We ran r2SCAN on an In atom (with a share of the trapped electrons; neighbours O at 2.06, 2.15 and 2.49 Å; nearest metal Zn at 2.56 Å; 1.89 Å from the defect) at an O vacancy holding one H (charge -1; as H on metal; the missing O was bonded to 1 In and 2 Zn; nearest metals Zn at 1.2 Å, In at 1.9 Å, Zn at 2.1 Å, Ga at 3.1 Å and Zn at 3.7 Å) in amorphous InGaZnO4 of low density (5.53 g/cm³) (remark: not checked against measurements; a learned potential made the glass; metals trap two of the electrons, and in HSE06 such forms are almost never as stable as charge +1; includes a lasting rearrangement of the glass; without the cell's charged background, about 0.2 eV higher per unit of positive charge; with the core hole its sign may differ) and found that its In 1s BE shift (initial state only) vs. mean In BE of the defect-free film is 0.10 eV and its initial-state ΔBE(In 1s) vs. the same atom without the defect is 0.31 eV.

When an In atom (with a share of the trapped electrons; neighbours O at 2.10, 2.13 and 2.59 Å; nearest metal In at 2.88 Å; 2.77 Å from the defect) at interstitial H (charge -1; as a hydroxyl; nearest metals Ga at 2.6 Å, In at 2.7 Å, In at 2.8 Å, In at 2.9 Å and Zn at 2.9 Å) in a-InGaZnO (In:Ga:Zn = 1:4:1) is calculated with r2SCAN (remark: not checked against measurements; a learned potential made the glass; metals trap two of the electrons, and in HSE06 such forms are almost never as stable as charge +1; includes a lasting rearrangement of the glass; without the cell's charged background, about 0.2 eV higher per unit of positive charge; with the core hole its sign may differ), the In 1s BE shift (initial state only) vs. mean In BE of the defect-free film is 0.23 eV and the initial-state ΔBE(In 1s) vs. the same atom without the defect is 0.65 eV.

When an In atom (bonded to 6 O; 2.65 Å from the defect) at an O vacancy (charge +2; the missing O was bonded to 2 In, 1 Ga and 1 Zn; nearest metals Zn at 2.0 Å, In at 2.2 Å, Ga at 2.3 Å, In at 2.6 Å and Zn at 3.1 Å) in a-InGaZnO (In:Ga:Zn = 4:2:3) is calculated with r2SCAN (remark: not checked against measurements; a learned potential made the glass; without the cell's charged background, about 0.2 eV higher per unit of positive charge; with the core hole its sign may differ), the In 1s BE shift (initial state only) vs. mean In BE of the defect-free film is 0.42 eV and the initial-state ΔBE(In 1s) vs. the same atom without the defect is 0.19 eV.

When an In atom (bonded to 4 O and 1 H; to 5 O without the defect; 1.94 Å from the defect) at an O vacancy holding one H (charge +1; as H on metal; the missing O was bonded to 2 In and 2 Zn; nearest metals Zn at 2.0 Å, In at 2.1 Å, In at 2.4 Å, Zn at 2.6 Å and Zn at 3.1 Å) in a-InGaZnO (In:Ga:Zn = 3:1:1) is calculated with r2SCAN (remark: not checked against measurements; a learned potential made the glass; without the cell's charged background, about 0.2 eV higher per unit of positive charge; with the core hole its sign may differ), the In 1s BE shift (initial state only) vs. mean In BE of the defect-free film is 0.34 eV and the initial-state ΔBE(In 1s) vs. the same atom without the defect is 0.37 eV.

We ran r2SCAN on an In atom (bonded to 6 O; to 5 O without the defect; 3.81 Å from the defect) at an O vacancy holding one H (charge +1; as H on metal; the missing O was bonded to 2 Ga and 1 Zn; nearest metals Ga at 1.7 Å, Zn at 1.9 Å, Ga at 2.1 Å, Ga at 2.9 Å and In at 3.5 Å) in amorphous In-Ga-Zn oxide (In:Ga:Zn = 1:3:2) (remark: not checked against measurements; a learned potential made the glass; without the cell's charged background, about 0.2 eV higher per unit of positive charge; with the core hole its sign may differ) and found that its In 1s BE shift (initial state only) vs. mean In BE of the defect-free film is 0.18 eV and its initial-state ΔBE(In 1s) vs. the same atom without the defect is 0.08 eV.

We ran r2SCAN on an In atom (bonded to 6 O; 3.71 Å from the defect) at an O vacancy (charge +2; the missing O was bonded to 4 In; nearest metals In at 2.3 Å, In at 2.4 Å, In at 2.4 Å, In at 2.8 Å and In at 3.4 Å) in a-InGaZnO (In:Ga:Zn = 10:1:1) (remark: not checked against measurements; a learned potential made the glass; without the cell's charged background, about 0.2 eV higher per unit of positive charge; with the core hole its sign may differ) and found that its In 1s BE shift (initial state only) vs. mean In BE of the defect-free film is -0.19 eV and its initial-state ΔBE(In 1s) vs. the same atom without the defect is 0.35 eV.

When an In atom (bonded to 5 O; 2.51 Å from the defect) at interstitial H (charge +1; as a hydroxyl; nearest metals Zn at 2.4 Å, In at 2.5 Å, Zn at 2.6 Å, In at 2.7 Å and Zn at 2.7 Å) in a-InZnO (In:Zn = 1:1) is calculated with r2SCAN (remark: not checked against measurements; a learned potential made the glass; includes a lasting rearrangement of the glass; without the cell's charged background, about 0.2 eV higher per unit of positive charge; with the core hole its sign may differ), the In 1s BE shift (initial state only) vs. mean In BE of the defect-free film is 0.50 eV and the initial-state ΔBE(In 1s) vs. the same atom without the defect is 0.19 eV.

When an In atom (bonded to 4 O and 1 H; to 4 O without the defect; 2.02 Å from the defect) at an O vacancy holding one H (charge +1; as H on metal; the missing O was bonded to 2 In and 2 Zn; nearest metals Zn at 1.9 Å, In at 2.0 Å, In at 2.2 Å, Zn at 2.4 Å and Zn at 3.0 Å) in a-InGaZnO (In:Ga:Zn = 5:1:6) is calculated with r2SCAN (remark: not checked against measurements; a learned potential made the glass; without the cell's charged background, about 0.2 eV higher per unit of positive charge; with the core hole its sign may differ), the In 1s BE shift (initial state only) vs. mean In BE of the defect-free film is 0.65 eV and the initial-state ΔBE(In 1s) vs. the same atom without the defect is 0.42 eV.

We ran r2SCAN on an In atom (bonded to 5 O; 3.90 Å from the defect) at an O vacancy (charge +2; the missing O was bonded to 2 In and 2 Zn; nearest metals In at 2.0 Å, Zn at 2.4 Å, In at 2.5 Å, Zn at 3.2 Å and Zn at 3.3 Å) in amorphous In-Ga-Zn oxide (In:Ga:Zn = 1:1:2) (remark: not checked against measurements; a learned potential made the glass; includes a lasting rearrangement of the glass; without the cell's charged background, about 0.2 eV higher per unit of positive charge; with the core hole its sign may differ) and found that its In 1s BE shift (initial state only) vs. mean In BE of the defect-free film is 0.41 eV and its initial-state ΔBE(In 1s) vs. the same atom without the defect is 0.53 eV.

We ran r2SCAN on an In atom (bonded to 6 O; 2.65 Å from the defect) at interstitial H (charge -1; as a hydroxyl; nearest metals In at 2.6 Å, Ga at 2.8 Å, Ga at 2.8 Å, In at 2.9 Å and Ga at 3.0 Å) in a-InGaO (In:Ga = 3:1) (remark: not checked against measurements; a learned potential made the glass; it may ionize in a larger cell; metals trap two of the electrons, and in HSE06 such forms are almost never as stable as charge +1; without the cell's charged background, about 0.2 eV higher per unit of positive charge; with the core hole its sign may differ) and found that its In 1s BE shift (initial state only) vs. mean In BE of the defect-free film is -0.38 eV and its initial-state ΔBE(In 1s) vs. the same atom without the defect is -0.37 eV.

We ran r2SCAN on an In atom (bonded to 5 O; 3.67 Å from the defect) at interstitial H (charge -1; as H on metal; nearest metals Ga at 1.6 Å, Ga at 2.4 Å, Ga at 2.7 Å, Ga at 2.8 Å and Zn at 3.4 Å) in amorphous In-Ga-Zn oxide (In:Ga:Zn = 1:2:1) (remark: not checked against measurements; a learned potential made the glass; usually not the lowest form at this charge; without the cell's charged background, about 0.2 eV higher per unit of positive charge; with the core hole its sign may differ) and found that its In 1s BE shift (initial state only) vs. mean In BE of the defect-free film is -0.47 eV and its initial-state ΔBE(In 1s) vs. the same atom without the defect is 0.02 eV.

When an In atom (bonded to 6 O; 2.62 Å from the defect) at an O vacancy holding one H (charge +1; as H on metal; the missing O was bonded to 2 In and 2 Zn; nearest metals Zn at 1.8 Å, Zn at 1.9 Å, In at 2.2 Å, In at 2.6 Å and Ga at 3.4 Å) in a-InGaZnO (In:Ga:Zn = 2:1:2) is calculated with r2SCAN (remark: not checked against measurements; a learned potential made the glass; without the cell's charged background, about 0.2 eV higher per unit of positive charge; with the core hole its sign may differ), the In 1s BE shift (initial state only) vs. mean In BE of the defect-free film is 0.26 eV and the initial-state ΔBE(In 1s) vs. the same atom without the defect is 0.26 eV.

We ran r2SCAN on an In atom (bonded to 6 O; to 5 O without the defect; 3.35 Å from the defect) at an O vacancy (charge +2; the missing O was bonded to 2 In and 1 Zn; nearest metals Zn at 2.0 Å, In at 2.3 Å, In at 2.6 Å, Ga at 3.2 Å and Zn at 3.3 Å) in a-InGaZnO (In:Ga:Zn = 3:1:2) (remark: not checked against measurements; a learned potential made the glass; without the cell's charged background, about 0.2 eV higher per unit of positive charge; with the core hole its sign may differ) and found that its In 1s BE shift (initial state only) vs. mean In BE of the defect-free film is -0.07 eV and its initial-state ΔBE(In 1s) vs. the same atom without the defect is -0.02 eV.

We ran r2SCAN on an In atom (bonded to 6 O; 2.86 Å from the defect) at interstitial H (charge +1; as a hydroxyl; nearest metals Ga at 2.5 Å, Ga at 2.6 Å, Ga at 2.6 Å, In at 2.8 Å and In at 2.9 Å) in a-InGaO (In:Ga = 2:1) (remark: not checked against measurements; a learned potential made the glass; without the cell's charged background, about 0.2 eV higher per unit of positive charge; with the core hole its sign may differ) and found that its In 1s BE shift (initial state only) vs. mean In BE of the defect-free film is 0.40 eV and its initial-state ΔBE(In 1s) vs. the same atom without the defect is -0.17 eV.